MgBeHg$_2$S$_4$ [I$\bar{4}$2m] by HSE -> mass density 5.398 g cm⁻³, average nearest-neighbour interatomic distance 2.278 angstrom, cell parameter a 5.596 angstrom, cell parameter along the c axis 11.06 angstrom, average distance from the Be site to its 4 nearest neighbors 2.133 angstrom
Ca$_2$NbO$_4$ [I4/mmm] by r²SCAN -> mass density 4.174 g cm⁻³, average nearest-neighbour interatomic distance 2.060 angstrom, cell parameter a 3.970 angstrom, cell parameter along the c axis 11.97 angstrom, average distance from the Ca site to its 9 nearest neighbors 2.674 angstrom
RuC2 [Immm] by r²SCAN -> mass density 7.473 g cm⁻³, average nearest-neighbour interatomic distance 1.601 angstrom, cell parameter a 2.781 angstrom, lattice parameter b 4.436 angstrom, cell parameter along the c axis 4.507 angstrom, average C-site bond length (first coordination sphere) 1.349 angstrom
NbPt$_3$ [I4/mmm] by r²SCAN -> mass density 18.01 g cm⁻³, average nearest-neighbour interatomic distance 2.784 angstrom, cell parameter a 3.938 angstrom, cell parameter along the c axis 8.067 angstrom, average distance from the Pt site to its 12 nearest neighbors 2.807 angstrom